DFT results

## Ba2Pb2HfZr3O12 (No. 115)
SCAN results
remark: doubtful
hole mass (harmonic mean over directions): 1.582 m_e

## cubic K2LiAlH6
AM05 results
shear modulus (Hill average): 25.89 GPa
Young's modulus (Hill average): 60.10 GPa
elastic constant C11: 51.60 GPa
elastic constant C12: 18.48 GPa
elastic constant C44: 34.94 GPa
Poisson's ratio (Hill average): 0.161

## geikielite (MgTiO3) (R-3), Te substituting for Ti, 1 in 8
HSE06 results
substitution energy: 8.69 eV

## BiSb2GaTe6 (Cm), sheet, 3 layers
HSE03 results
calculated smallest direct gap: 0.669 eV

## ThAsS (P4/nmm), (100) surface, 4.0 Å film
r2SCAN results
mean distance to the nearest neighbour: 2.833 Å
distance between the film's outermost nuclei: 2.877 Å
shortest distance between two atoms: 2.773 Å

## GdO2 (No. 12)
HISS results
calculated band gap: 6.45 eV

## ZrNi2In5 (No. 139)
PBEsol results
bulk modulus: 103 GPa

## LiCl2 (No. 2)
evGW@r²SCAN results
calculated widest gap near the Fermi level: 6.885 eV
calculated gap between filled and empty levels: 6.885 eV

## RbCaH2F (No. 123), Ba_Rb center, substituted fraction x = 1/6
r2SCAN results
substitution energy: 0.22 eV

## Ag4Cu (No. 47), (110) surface plane, film thickness 9.1 Å
HSE06 results
calculated band gap: 0.00 eV

## Ta4WSe10, nanosheet
vdW-DF2 results
density of states within about 0.4 eV of the Fermi level: 0.483 states/eV per atom

## Mo-Al compound MoAl₅ (R3̄c), Bi substitutional on Al (next to 10 Al and 2 Mo), 2.5% Bi-doped
r2SCAN results
lattice constant a: 4.933 Å
lattice constant c: 26.36 Å
mean distance from the doped site to its 12 nearest neighbours: 2.902 Å
change in volume per atom: 1.899 %